Simulation summary

Li2SnSe3 in Imm2 by SevenNet-0 (machine-learned potential) -> formation energy -0.84 eV/atom
AlB7Zr4 in P-6m2 by r²SCAN+D3(BJ)-ATM -> formation energy -0.86 eV/atom
AlGa3In2P6 in Pmm2 by optB88-vdW (remark: doubtful: it includes the strain energy of another functional's geometry) -> formation energy -0.38 eV/atom
GaInS3TeZn in P1 by HSE06 hybrid DFT -> formation energy -0.72 eV/atom
MoSi6Zr in P4/mmm by RPA@PBEsol (remark: doubtful: it includes the strain energy of another functional's geometry) -> formation energy 0.10 eV/atom
CNNb2 in Cmc21 by HSE06 hybrid DFT (remark: doubtful: it includes the strain energy of another functional's geometry) -> formation energy -0.77 eV/atom
ordered K0.2Na0.8I in R-3m by DFT-LDA -> formation energy -1.63 eV/atom
GaGe2Y in P4/mmm by MACE-MPA-0 (machine-learned potential) -> formation energy -0.46 eV/atom
ordered Cs0.25Rb0.25K0.5I in P2/m by AM05 (remark: doubtful: it includes the strain energy of another functional's geometry) -> formation energy -1.56 eV/atom
CsKPdBr4 in I-4m2 by HSE06 hybrid DFT -> formation energy -1.41 eV/atom
H2OSSe2Y2 in Pm by DFT (PBEsol) -> formation energy -1.58 eV/atom
CN2Ta6 in P312 by BEEF-vdW -> formation energy -0.79 eV/atom